DFT results

Crystal, Symmetry, System, Functional, Hole density-of-states effective mass (HSE06 bands) [m_0]
CdGe₂Hg₂MgP₈Si₂, "P4̄, No. 81", carriers: holes, "PBEsol, with HSE06's band energies", 0.40